Computed values

Q: What does r2SCAN give for Ca2 Mg1 S3 (P-3m1)?
A: The Debye temperature from elastic constants is 485.8 K.